DFT results

Compound, Symmetry, Theory, Result
AgBr2Cl, #8, r²SCAN+rVV10 shifted to the HSE06 gap, calculated onset energy in excess of the band gap Eg 0.41 eV; direct absorption onset at α = 10 μm⁻¹ 2.47 eV; 589 nm absorption coefficient due to k-conserving transitions 0.96 per μm; η_max of an ideal 0.5 μm thick solar cell (direct transitions only) 17.5 %
Y6Ru5Pt, Immm, r2SCAN meta-GGA, "absorption cross section per particle volume (C_abs/V) for a small sphere immersed in water, 400 to 700 nm 21 μm²/μm³; absorption cross section per particle volume (C_abs/V) for a small sphere immersed in water, 700 to 1350 nm 7.1 μm²/μm³"